DFT results

[rev-vdW-DF2] PbSiAsSb in R3m (remark: doubtful: the gap is so narrow that the bands may be crossed or inverted): computed band gap = 0.11 eV
[MACE-MPA-0 (machine-learned potential)] Ru2CoNi2Si10 in R3m, under 4 GPa: volume = 13.7 Å³ per atom